P at the O position in monoclinic hafnia (on the O site with 3 Hf neighbours at a mean 2.08 Å, net spin 0 μB at charge +3 and 1 μB at charge +2, in a metastable form at charge +3) was studied in r2SCAN (remark: it has rearranged away from the named sites; one charge is never the lowest (negative U); one vibration describes it poorly; the host also self-traps holes; such barriers missed their lab check, and real ones can be far lower), where its classical capture barrier from the configuration-coordinate curves (hole capture at charge +2) equals 0.06 eV and its Marcus capture barrier (hole capture at charge +2) equals 0.04 eV.
Within r2SCAN, the Li-vacancy pair (Li_{Ga}–V_{N}) in hexagonal gallium(III) nitride (net spin 0 μB at charge +1 and 1 μB at charge 0) (remark: one charge is never the lowest (negative U); such barriers missed their lab check, and real ones can be far lower) is found to have a classical capture barrier from the configuration-coordinate curves (electron capture at charge +1) of 0.10 eV, a Marcus capture barrier (electron capture at charge +1) of 0.14 eV, a classical capture barrier from the configuration-coordinate curves (hole capture at charge 0) of 0.00 eV and a Marcus capture barrier (hole capture at charge 0) of 0.00 eV.
Within r2SCAN, the C-Cu pair (C_{Si}–Cu_{i}) in diamond cubic silicon (No. 227) (net spin 1 μB at charge 0 and 0 μB at charge -1, in a metastable form at charge 0) (remark: one charge is never the lowest (negative U); the pair isn't bound at some charges; one vibration describes it poorly; from an extrapolated curve; such barriers missed their lab check, and real ones can be far lower) is found to have a classical capture barrier from the configuration-coordinate curves (hole capture at charge -1) of 0.15 eV.
Au in an interstitial position in α-aluminum oxide (No. 167) (net spin 1 μB at charge 0 and 0 μB at charge -1) was studied in r2SCAN (remark: one charge is never the lowest (negative U); such barriers missed their lab check, and real ones can be far lower), where its classical capture barrier from the configuration-coordinate curves (electron capture at charge 0) equals 0.55 eV, its Marcus capture barrier (electron capture at charge 0) equals 0.19 eV and its Marcus capture barrier (hole capture at charge -1) equals 1.63 eV.
Si on N's site in wurtzite AlN (P63mc) (net spin 3 μB at charge +2 and 2 μB at charge +1) was studied in DD-r2SCAN (remark: the spin is unsure; such barriers missed their lab check, and real ones can be far lower), where its classical capture barrier from the configuration-coordinate curves (hole capture at charge +1) equals 0.79 eV and its Marcus capture barrier (hole capture at charge +1) equals 0.61 eV.
S at the C position in 4H-silicon carbide (on the hexagonal site of C, net spin 0 μB at charge +2 and 1 μB at charge +1) was studied in DD-r2SCAN (remark: such barriers missed their lab check, and real ones can be far lower), where its classical capture barrier from the configuration-coordinate curves (hole capture at charge +1) equals 1.45 eV.
Within HISS, Mo at the In position in cubic indium(III) oxide (on the In site with 6 O neighbours at a mean 2.19 Å, net spin 0 μB at charge +3 and 1 μB at charge +2) (remark: such barriers missed their lab check, and real ones can be far lower) is found to have a classical capture barrier from the configuration-coordinate curves (electron capture at charge +3) of 0.11 eV and a Marcus capture barrier (electron capture at charge +3) of 0.13 eV.
Within HISS, C in an interstitial position in β-gallium(III) oxide (net spin 0 μB at charge 0 and 1 μB at charge -1, in a metastable form at charge 0) (remark: a lower electronic state was found; one vibration describes it poorly; the host also self-traps holes; such barriers missed their lab check, and real ones can be far lower) is found to have a classical capture barrier from the configuration-coordinate curves (hole capture at charge -1) of 2.31 eV.
W at the Hf position in ordered Hf0.5Zr0.5O2 (No. 7) (net spin 1 μB at charge -5 and 0 μB at charge -6) was studied in HSE06 (remark: one charge is never the lowest (negative U); the same atoms are lower as another defect; a lower electronic state was found; an unsure charge correction; such barriers missed their lab check, and real ones can be far lower), where its classical capture barrier from the configuration-coordinate curves (electron capture at charge -5) equals 0.33 eV and its Marcus capture barrier (electron capture at charge -5) equals 0.20 eV.
Within HSE06, the vacancy-H pair (V_{Ga}–H_{i}) in IGZO (InGaZnO4) (No. 10) (with its cations ordered, net spin 1 μB at charge +1 and 0 μB at charge 0) (remark: one charge is never the lowest (negative U); the carrier changes its orbital on the way; such barriers missed their lab check, and real ones can be far lower) is found to have a classical capture barrier from the configuration-coordinate curves (electron capture at charge +1) of 0.00 eV, a Marcus capture barrier (electron capture at charge +1) of 0.01 eV and a Marcus capture barrier (hole capture at charge 0) of 0.00 eV.
Y at the Si position in zincblende Si0.5Ge0.5 (an ordered alloy, net spin 0 μB at charge +1 and 1 μB at charge 0) was studied in r2SCAN (remark: one vibration describes it poorly; such barriers missed their lab check, and real ones can be far lower), where its classical capture barrier from the configuration-coordinate curves (hole capture at charge 0) equals 0.04 eV.
Within DD-r2SCAN, In on Zr's site in monoclinic ZrO2 (P21/c) (net spin 1 μB at charge 0 and 0 μB at charge -1) (remark: the same atoms are lower as another defect; such barriers missed their lab check, and real ones can be far lower) is found to have a classical capture barrier from the configuration-coordinate curves (electron capture at charge 0) of 1.82 eV.
Within DD-r2SCAN, a Si-on-N antisite defect in beta-silicon nitride (No. 176) (on the N site with 3 Si neighbours at a mean 1.73 Å, net spin 0 μB at charge +1 and 1 μB at charge 0) (remark: one charge is never the lowest (negative U); such barriers missed their lab check, and real ones can be far lower) is found to have a classical capture barrier from the configuration-coordinate curves (electron capture at charge +1) of 1.20 eV and a Marcus capture barrier (electron capture at charge +1) of 0.33 eV.
Cd at the Si position in quartz (silicon dioxide) (No. 154) (net spin 4 μB at charge +2 and 3 μB at charge +1, in a metastable form at charge +1) was studied in HSE06 (remark: the same atoms are lower as another defect; the spin is unsure; the carrier changes its orbital on the way; such barriers missed their lab check, and real ones can be far lower), where its classical capture barrier from the configuration-coordinate curves (hole capture at charge +1) equals 0.22 eV.
Within r2SCAN, the La vacancy in hexagonal lanthana (net spin 1 μB at charge 0 and 0 μB at charge -1, in a metastable form at charge 0) (remark: the same atoms are lower as another defect; the host also self-traps holes; from an extrapolated curve; such barriers missed their lab check, and real ones can be far lower) is found to have a classical capture barrier from the configuration-coordinate curves (hole capture at charge -1) of 0.06 eV and a Marcus capture barrier (hole capture at charge -1) of 0.06 eV.
A substitutional Y dopant in diamond-cubic germanium (net spin 0 μB at charge +1 and 1 μB at charge 0) was studied in HSE06 (remark: it has rearranged away from the named sites; one charge is never the lowest (negative U); from an extrapolated curve; such barriers missed their lab check, and real ones can be far lower), where its classical capture barrier from the configuration-coordinate curves (electron capture at charge +1) equals 2.50 eV and its classical capture barrier from the configuration-coordinate curves (hole capture at charge 0) equals 0.00 eV.